amorphous HfO2 with 6.7 OH/nm², reaction O-H* + HfCl4 → O-HfCl3* + HCl at a full inhibitor layer of FC6H4NH2 (bound by FC6H4NH2 + OH* → C6H5NF* + H2O; 3.3 per nm²), 1.19 nm² supercell, gas pressure 10 Pa / transition-state theory on r2SCAN+rVV10 (remark: not checked against measurements; from a constrained structure, not a true saddle; one patch of a glass that a learned potential made; the top may be a constrained point on the way into the layer; with estimated vibrations) / log10 of the net rate per site in s⁻¹, ignoring competing reactions (150 °C): 2.9 / log10 of the net rate per site in s⁻¹, ignoring competing reactions (250 °C): 2.2 / log10 of the net rate per site in s⁻¹, ignoring competing reactions (350 °C): 1.8